When CdPbS2 [P4/mmm, tetragonal] is calculated with GGA-PBEsol, the electronic density of states near the Fermi level (within about 0.2 eV) is 0.139 states/eV per atom.

We ran GGA-PBEsol on ZrAl2SrO6 [R32, rhombohedral] (under 4 GPa) and found that its computed band gap Eg is 3.6 eV.